Calculated properties

Calculations on an atomically thin sheet of lanthanum triiodide (#63) (3 ML) with optB86b-vdW yield an ionization potential of 6.03 eV.
With PBEsol, we obtain for a (010)-oriented surface of In2Al3P4Sb (#8) (film thickness 4.1 Å) an ionization potential of 5.55 eV.
Calculations on RuCu4Ni4 (#139) with HSE12s yield a volume of 12.3 Å^3/atom.
Calculations on Mg substituting for Mn in MnCo2Sn (Fm-3m) (1 in 8) with r²SCAN yield a substitutional energy of 0.98 eV.
With PBEsol, we obtain for a (11-20)-oriented surface of BaCeN2 (#194) (film thickness 5.5 Å) an electron affinity of 1.45 eV.
Calculations on selenium replacing arsenic in FrRb2Ag3As2 (#166) (1 in every 8 substituted) with HSE06 yield a calculated largest eigenvalue gap in the neighborhood of the Fermi level of 1.792 eV and a calculated E_gap (HOMO-LUMO) of 0.000 eV.
Calculations on Sn4Ge3Si5 (#25) with r²SCAN yield a mean density of states in a window of roughly ±0.4 eV centred on EF of 0.076 states/eV per atom.
With r2SCAN+D3(BJ), we obtain for phosphorus replacing sulfur (site 4 of 6) in ZrSn4S6Se4 (#156) (1 in every 18 substituted) a substitutional energy of 2.26 eV.